The (110) surface of Ta5Re3 (P4/mmm) was studied in r2SCAN, where its work function equals 4.7 eV.

The (10-13) surface plane of Nb2ScB6 (P6/mmm, #191) was studied in r2SCAN, where its work function equals 4.2 eV.

Within r2SCAN+rVV10, the (1 1 1) surface plane of Rb2Cs2O (Pbam, #55) is found to have a work function of 1.9 eV.

The (111) surface of HfTa4Re5 (P4/mmm) was studied in r2SCAN, where its work function equals 4.5 eV.

Within r2SCAN, the (10-13) surface plane of ZnAu2Mg3 (P-3m1, #164) is found to have a work function of 4.0 eV.

The (1 0 0) surface plane of Ti5LaSr4O15 (C2/m, #12) was studied in r2SCAN+rVV10, where its work function equals 3.6 eV.

Within r2SCAN, the (1 1 1) surface plane of Ni9Tc7 (I4/mmm, #139) is found to have a work function of 5.1 eV.

The (0001) surface plane of Fe6VGe (R-3m, #166) was studied in r2SCAN, where its work function equals 4.7 eV.